{"compound": "Ba3SiS5", "space_group": "Pnma, #62", "system": "N_{S}", "method": "r²SCAN+rVV10, against HSE06's band edges", "donor ionisation energy (E_C − E_D) [eV]": 2.63, "acceptor transition level relative to the valence band maximum [eV]": 1.19, "ionization energy of the deepest defect level, measured from the nearer band edge [eV]": 1.19}
{"compound": "ordered MgGeAs1.5P0.5", "space_group": "C2, #5", "system": "Cu_{i}", "method": "r²SCAN, against HSE06's band edges", "donor ionisation energy (E_C − E_D) [eV]": 0.21, "acceptor transition level relative to the valence band maximum [eV]": 1.56, "ionization energy of the deepest defect level, measured from the nearer band edge [eV]": 0.21}
{"compound": "Ag2CuPTe4", "space_group": "I-4", "system": "interstitial Ga", "method": "a hydrogen-like model (on r²SCAN+rVV10's band mass)", "remark": "a hydrogen-like estimate", "donor ionisation energy (E_C − E_D) [eV]": 0.02, "ionization energy of the deepest defect level, measured from the nearer band edge [eV]": 0.02}
{"compound": "α-NaSbS2", "system": "Vac_{S}", "method": "r²SCAN, against HSE06's band edges", "donor ionisation energy (E_C − E_D) [eV]": 1.19, "ionization energy of the deepest defect level, measured from the nearer band edge [eV]": 0.38}
{"compound": "Ba2AsS3I", "space_group": "Pnma, #62", "system": "Vac_{Ba}", "method": "r²SCAN+rVV10, against HSE06's band edges", "donor ionisation energy (E_C − E_D) [eV]": 2.70, "acceptor transition level relative to the valence band maximum [eV]": 0.71, "ionization energy of the deepest defect level, measured from the nearer band edge [eV]": 1.00}
{"compound": "Bi2O2S", "space_group": "Pnnm", "system": "Ru on Bi's site", "method": "r²SCAN, against HSE06's band edges", "donor ionisation energy (E_C − E_D) [eV]": 0.48, "ionization energy of the deepest defect level, measured from the nearer band edge [eV]": 0.51}
{"compound": "PdSe", "space_group": "P42/mbc", "system": "interstitial B", "method": "a hydrogen-like model (on r²SCAN's band mass)", "remark": "a hydrogen-like estimate", "donor ionisation energy (E_C − E_D) [eV]": 0.01}
{"compound": "ScLa3O6", "space_group": "R-3, #148", "system": "Se_{i}", "method": "r²SCAN, against HSE06's band edges", "donor ionisation energy (E_C − E_D) [eV]": 3.84, "acceptor transition level relative to the valence band maximum [eV]": 2.77, "ionization energy of the deepest defect level, measured from the nearer band edge [eV]": 2.77}
{"compound": "ordered Cd0.5Zn0.5Te", "space_group": "I-42d, #122", "system": "Sn_{Te}", "method": "r²SCAN+rVV10, against HSE06's band edges", "donor ionisation energy (E_C − E_D) [eV]": 1.38, "acceptor transition level relative to the valence band maximum [eV]": 0.83, "ionization energy of the deepest defect level, measured from the nearer band edge [eV]": 0.83}
{"compound": "InS", "space_group": "Pnnm", "system": "Ge on S's site", "method": "r²SCAN, against HSE06's band edges", "donor ionisation energy (E_C − E_D) [eV]": 1.35, "acceptor transition level relative to the valence band maximum [eV]": 1.15, "ionization energy of the deepest defect level, measured from the nearer band edge [eV]": 1.05}
{"compound": "BaGe2O5", "space_group": "Cmce, #64", "system": "Cu_{i}", "method": "r²SCAN, against HSE06's band edges", "donor ionisation energy (E_C − E_D) [eV]": 0.17, "acceptor transition level relative to the valence band maximum [eV]": 3.74, "ionization energy of the deepest defect level, measured from the nearer band edge [eV]": 1.78}
{"compound": "BaTeS3", "space_group": "Pnma, #62", "system": "Mg_{Te}", "method": "r²SCAN+rVV10, against HSE06's band edges", "donor ionisation energy (E_C − E_D) [eV]": 1.93, "acceptor transition level relative to the valence band maximum [eV]": 1.53, "ionization energy of the deepest defect level, measured from the nearer band edge [eV]": 1.15}